Simulation summary

formula  space group  case  theory  remark  result
orthorhombic NiMg$_{2}$Na$_{2}$H$_{6}$(100)  Pnma, #62  terminated by 2 H over Na, from the bulk band edges  HSE  -  electron affinity 1.26 eV
SbPS4  P-1  Sb on S's site, site 2i at 0.2 0.87 0.75  HSE  -  trap level E$_{t}$ − E$_{v}$ (0/+) 1.22 eV; trap depth E$_{c}$ − E$_{t}$ (0/+) 1.53 eV; trap level E$_{t}$ − E$_{v}$ (−/0) 1.22 eV; trap depth E$_{c}$ − E$_{t}$ (−/0) 1.53 eV
monoclinic Ga$_{2}$O$_{3}$  C2/m, #12  Cl interstitial migration, β-phase, singly positive  r²SCAN  -  [0 1 0] migration barrier 0.29 eV; upper bound on the migration barrier in the (2 0 -1) plane 1.89 eV; E$_{m}$ (3D, upper bound) 2.25 eV
monoclinic CsOH·3H$_{2}$O  P2$_{1}$/c, #14  F atom occupying an O lattice site, reduced coordinates (0.3, 0.53, 0.11), position 4e  HSE  -  trap level E$_{t}$ − E$_{v}$ (−/+) 4.81 eV; trap depth E$_{c}$ − E$_{t}$ (−/+) 1.70 eV
monoclinic La$_{2}$Si$_{2}$O$_{7}$(010)  C2/m, #12  terminated by La over 2 O  r²SCAN  -  displacement of surface lanthanum atoms away from the middle of the slab -0.26 Å
monoclinic ordered Zr$_{0.5}$Ti$_{0.5}$O$_{2}$  P2/c, #13  Nb atom occupying a Zr lattice site  r²SCAN with HSE06 band edges  further charges may be stable  full width at half maximum of the emission band at room temperature for hole capture at charge 0 0.59 eV
tetragonal Ti$_{3}$Ba$_{4}$O$_{10}$(001)  I4/mmm, #139  terminated by BaO over TiO$_{2}$  r²SCAN  -  surface energy σ 0.39 J/m2
orthorhombic SnMgAsP  I2$_{1}$2$_{1}$2$_{1}$, #24  O atom occupying a P lattice site  r²SCAN+rVV10 with HSE06 band edges  -  full width at half maximum of the emission band at room temperature for hole capture at charge -1 0.35 eV
CuIn3P2S2  P-4m2  (114) surface, ending in CuIn3P2S2 over CuIn3P2S2  r²SCAN  -  surface energy σ 0.60 J/m2
cubic HfCa$_{6}$O$_{8}$(210)  Fm-3m, #225  terminated by O over 2 Ca (out of Ca$_{2}$HfO$_{2}$) and O and, on the other side, terminated by HfO$_{2}$ (out of Ca$_{2}$HfO$_{2}$) over O  r²SCAN  -  avg. surface energy γ$_{s}$ 1.37 J/m2; occupied surface-state energy referenced to the valence band top 0.90 eV; E$_{CBM}$ − E$_{SS}$ (lowest unoccupied surface state) 0.95 eV; half the trace of the mean surface stress tensor (tensile positive) 0.5 N/m
orthorhombic AlZn$_{2}$O$_{2}$N  Cmc2$_{1}$, #36  Zn vacancy, equilibrated with the crystal's decomposition phases  r²SCAN with HSE06 band edges  further charges may be stable  E$_{form}$ at the VBM (q = -2) 8.65 eV
trigonal ScCuS$_{2}$  P3m1, #156  -  r²SCAN  -  distance between the nearest copper and sulfur atoms 2.26 Å; distance between the nearest scandium and sulfur atoms 2.54 Å
wurtzite BeSe  P6$_{3}$mc, #186  As atom occupying a Se lattice site  r²SCAN with HSE06 band edges  further charges may be stable  unpaired-spin count for q = 0 1; unpaired-spin count for q = -1 0.00
orthorhombic WMg$_{3}$N$_{4}$  Pmn2$_{1}$, #31  Mg vacancy, 2a site (0, 0.16, 0), most favorable growth conditions for the defect  r²SCAN with HSE06 band edges  -  E$_{form}$ at the VBM (q = +3) 5.07 eV; E$_{form}$ at the VBM (q = -1) 6.94 eV; E$_{form}$ at the VBM (q = -2) 8.56 eV
CaGe4O9  C2  Ge vacancy, site 4c at 0.22 0.29 0.32  HSE  further charges may be stable  trap level E$_{t}$ − E$_{v}$ (3+/4+) 0.46 eV; trap depth E$_{c}$ − E$_{t}$ (3+/4+) 4.70 eV; trap level E$_{t}$ − E$_{v}$ (2+/3+) 1.14 eV; trap depth E$_{c}$ − E$_{t}$ (2+/3+) 4.03 eV; trap level E$_{t}$ − E$_{v}$ (0/2+) 2.32 eV; trap depth E$_{c}$ − E$_{t}$ (0/2+) 2.84 eV
rhombohedral LuBiB$_{2}$O$_{6}$  R-3, #148  H in an interstitial position, at the chemical potential limit most favorable to the defect  r²SCAN with HSE06 band edges  -  ΔH$_{f}$ (E$_{F}$ = E$_{VBM}$ + E$_{g}$/2) 1.49 eV